Simulation summary

With PBEsol+D3, we obtain for triclinic S4Se5 (P1, No. 1) (remark: doubtful) a directionally averaged hole effective mass (harmonic mean) of 0.376 m_0.
With PBE+D3(BJ), we obtain for a 2D form of trigonal SeTeW (P-3m1, No. 164) (1L) a directionally averaged hole effective mass (harmonic mean) of 0.548 m_0.
With DFT (PBE), we obtain for orthorhombic SSeTe4Zn6 (C222, No. 21) a directionally averaged hole effective mass (harmonic mean) of 0.195 m_0, a Hill-averaged shear modulus GH of 24.03 GPa, a Hill Young's modulus EH of 61.86 GPa, a maximum phonon frequency at Γ (simulation cell) of 255.1 cm^-1, a formation energy referenced to the I-4m2 phases of Zn3STe2 and Zn3SeTe2 of -0.273 meV atom⁻¹ and a Poisson's ratio (Hill) of 0.287.
Calculations on monoclinic MoO10Pb4W (Cm, No. 8) with r2SCAN meta-GGA yield a directionally averaged hole effective mass (harmonic mean) of 1.952 m_0 and a formation energy referenced to the C2/m phases of Pb2MoO5 and Pb2WO5 of 0.079 meV atom⁻¹.
Calculations on seifertite (SiO2) (Pbcn) with r2SCAN meta-GGA yield a directionally averaged hole effective mass (harmonic mean) of 1.028 m_0.
With RPBE+D3, we obtain for monoclinic SSe3Si2 (Cm, No. 8) a directionally averaged hole effective mass (harmonic mean) of 1.372 m_0.
With r2SCAN+rVV10, we obtain for monoclinic MoTe4W (Cm, No. 8) a directionally averaged hole effective mass (harmonic mean) of 1.339 m_0.
Calculations on Ga2AlInO6 (Cm) with r2SCAN meta-GGA (remark: doubtful) yield a directionally averaged hole effective mass (harmonic mean) of 4.668 m_0.
Calculations on monoclinic Ge3S3Sb2Te3 (Cm, No. 8) with DFT-LDA (remark: doubtful) yield a directionally averaged hole effective mass (harmonic mean) of 0.162 m_0.
With DFT-LDA, we obtain for monoclinic CdHg2Mg2S2Te3 (Cm, No. 8) a directionally averaged hole effective mass (harmonic mean) of 0.448 m_0 and a formation energy referenced to the Cm phases of Cd3Hg2S2Te3 and Mg3Hg2S2Te3 of -3.456 meV atom⁻¹.
Calculations on orthorhombic AgAlSSe (I2_12_12_1, No. 24) with WC (remark: doubtful) yield a directionally averaged hole effective mass (harmonic mean) of 0.514 m_0.
Calculations on PbCdHgSeTe2 (Cm) with DFT (PBEsol) yield a directionally averaged hole effective mass (harmonic mean) of 0.581 m_0.